| Compound | Space group | System | Functional | Defect formation energy [eV] |
|---|---|---|---|---|
| Pb8S5Se3 | Pm | neutral Pb-on-S antisite (site 1 of 5), 32-atom cell, from the pure elements | SevenNet-0 (machine-learned potential) | 1.90 |